## (10$\bar{1}$4) CoCl$_2$ surface, reaction Co* + NH3(g) → Co(NH3)* at a top Co atom (originally bonded to 5 Cl), 1.49 nm² cell
rev-vdW-DF2//r2SCAN+rVV10 results
remark: not checked against measurements
ΔE of ligand uptake: -1.02 eV

## loss of one H atom from adsorbed CHOH to the Mo(321) surface, leaving HCO* and H*
RPBE//rev-vdW-DF2 results
barrier height from the adsorbed reactant to the transition state: 0.50 eV

## a-TiO$_2$ (4.1 OH/nm²), MoO2Cl2 adsorbed on a full inhibitor layer of ethanol (bound by EtOH + OH* → C2H5O* + H2O; 4.1 per nm²), 1.46 nm² cell
ωB97M-V//r2SCAN+rVV10 results
remark: not checked against measurements; one patch of a glass that a learned potential made
molecular adsorption energy (negative if bound): -1.00 eV

## the gas-phase reaction Ru(C2H5)Cp(CO)2 + SiF(OSiH3)3 → RuCpF(CO)2 + Si(OSiH3)3(CH2CH3), second reactant: a molecular model of a fluoride; surface modeled: silica
ωB97M-V//ωB97X-D3(BJ) results
remark: not checked against measurements
enthalpy change of the reaction at 298 K: 129.7 kJ/mol
ΔG of reaction at 100 °C and 1 bar: 124.9 kJ/mol
ΔG of reaction at 200 °C and 1 bar: 123.7 kJ/mol
ΔG of reaction at 300 °C and 1 bar: 122.4 kJ/mol
ΔG of reaction at 400 °C and 1 bar: 121.1 kJ/mol

## reaction in which peracetic acid oxidizes the Si–Ge bond of the SiGe model cluster Si(GeH$_3$)(OH)$_2$–GeH$_3$ in water, 3 further explicit waters, etchant at 1 mol/L, multistep oxidation
r2SCAN-D4/SMD//B3LYP-D4 results
remark: this method missed its lab check
Gibbs free energy of the reactant complex relative to the separated reactants at 25 °C: 11.3 kJ/mol
G(TS1) − ΣG(isolated reactants) at 25 °C (Si–O bond formation and 2 H transfers): 55.9 kJ/mol
Gibbs energy of the addition intermediate at 25 °C measured from the isolated reactants: 51.0 kJ/mol
Gibbs free energy of TS2 (Ge–O bond formation, Si–Ge and O–O bond cleavage) relative to the separated reactants at 25 °C: 36.1 kJ/mol
Gibbs free energy of the product complex relative to the separated reactants at 25 °C: -447.3 kJ/mol

## clean (0001) facet of Ru, reaction Ru(tmm)(CO)3 → Ru(tmm)(CO)2* + CO* (Ru(tmm)(CO)3 = tricarbonyl(trimethylenemethane)ruthenium) at a full inhibitor layer of trimethylamine (bound by NMe3 → C3H8N* + ½ H2; 3.2 per nm²), less one molecule per cell,, 1.57 nm² cell
rev-vdW-DF2//r2SCAN+rVV10 results
remark: not checked against measurements; the inhibitors move aside, over an unknown barrier; the top may be a constrained point on the way into the layer
transition-state energy relative to the separated reactants: 0.13 eV
shift of the transition-state energy by the inhibitor, inhibited less uninhibited surface, each at its best site: 3.47 eV

## copper replacing one aluminum atom in the outermost layer of the (110) surface of RuAl terminated by aluminum and ruthenium
rev-vdW-DF2 results
remark: this method missed its lab check on pure metals
substitution energy E$_{sub}$ (Cu on the Al site, elemental solid reference states): 1.99 eV
solute segregation energy (zero at the corresponding site 4.2 Å deep, negative where this site is more stable): -0.19 eV

## Ga$_{0.75}$Sc$_{0.25}$N with 12.5% cation-site B doping in the layered-hexagonal (h-BN-type) phase, layers held planar, stress-free, one quasi-random Ga30Sc12B6N48 cell
LDA results
remark: not checked against measurements
energy relative to the wurtzite phase: 228.9 meV per formula unit

## aqueous cleavage of the Ge-O bond of Ge(OH)3-OSiH3 (a cluster model of SiGe's oxide) by two HF, 3 further explicit waters, etchant at 1 mol/L, its parts already together, associative path
PBE0-D3(BJ)/SMD//B3LYP-D4 results
remark: this method missed its lab check
Gibbs free energy of the reactant complex relative to the separated reactants at 25 °C: 24.8 kJ/mol
Gibbs free energy of the first transition state (Ge-F bond formation and H transfer) relative to the separated reactants at 25 °C: 40.6 kJ/mol
ΔG for forming the first intermediate, an adduct, from the separate reactants at 25 °C: 21.8 kJ/mol
ΔG‡ of TS2 (2 H transfers) measured from the separated reactants at 25 °C: 25.4 kJ/mol
ΔG(separated reactants → adduct Int2) at 25 °C: 9.2 kJ/mol
TS3 free energy relative to the reactants at infinite separation (Ge-F bond-forming step with H transfer, T = 25 °C): 54.5 kJ/mol

## an extra Cl atom in amorphous Ti35Si22N43, mean over cells, at the most stable site
r2SCAN results
remark: a most stable site has a host atom moved to another place, and a lower one may have been missed; a learned potential made the glass
distance from Cl to the nearest host atom: 2.42 Å
coordination number of Cl: 6

## GaH⁻ formation through loss of neutral NH$_3$ in DEA to gaseous GaH(NH$_3$)
ωB97M-V//ωB97X-D3(BJ) results
remark: not checked against measurements
0 K thermochemical threshold energy: 0.32 eV

## Si(001)/SiO$_2$ system, Si dangling bond (backed by three Si, a model of the Pb1 centre) near the interface, 0.6 Å into the Si from interface 2, total charge 0, reaction: Si• + H2 → Si-H + H
HISS results
remark: one path at one site in one model; the same calculation in HSE06 missed its lab check
ΔE$_{IS}$ vs. DB⁰ + H$_2$(g): 0.12 eV
ΔE$_{TS}$ vs. DB⁰ + H$_2$(g): 1.14 eV
E(separated products) − E(separated reactants): 0.99 eV

## Co (space group Fm-3m), O migration by the interstitial mechanism, ferromagnetic
RPBE results
remark: this method missed its lab check on diffusivities
3D migration energy barrier E$_m$ without zero-point correction: 0.90 eV
migration energy for three-dimensional diffusion including zero-point energy: 0.90 eV

## an isolated pair of neutral Rh and Te atoms, lowest electronic state found, relative to the separate atoms
scalar-relativistic CCSD(T) results
remark: not checked against measurements
two-body interaction energy at 1 Å separation: 264.6 eV
two-body interaction energy at 1.1 Å separation: 172.1 eV
two-body interaction energy at 1.2 Å separation: 110.4 eV
two-body interaction energy at 1.3 Å separation: 69.95 eV
two-body interaction energy at 1.4 Å separation: 43.83 eV
two-body interaction energy at 1.5 Å separation: 26.82 eV

## heavily tellurium-doped GaN (P63mc, 2.78% of the nitrogen replaced, 1.2×10²¹ dopant atoms/cm³), periodic array of neutral dopants, at the undoped r2SCAN lattice
r2SCAN results
remark: not checked against measurements
shift of the Fermi level relative to the conduction band edge due to spin-orbit coupling (rigid-band undoped host, same electron count): 0.000 eV

## Rb–In pair (neutral atoms, isolated), lowest electronic state found
scalar-relativistic r2SCAN results
HOMO level at 1.3 Å separation: -3.39 eV
HOMO level at 1.4 Å separation: -3.31 eV
HOMO level at 1.5 Å separation: -3.23 eV
HOMO level at 1.6 Å separation: -3.15 eV
HOMO level at 1.8 Å separation: -3.00 eV
HOMO level at 2 Å separation: -2.87 eV